Calculated properties

| Compound | Symmetry | expt. | Theory | Energy of formation [eV/atom] |
|---|---|---|---|---|
| Pr3S3I2Cl | P-3 | - | DFT-PBE | -1.93 |
| MnO | P4̄3m, cubic | MnO (cubic, Fm-3m): formation enthalpy = -385 kJ/mol (298 K) | r2SCAN+U | -1.50 |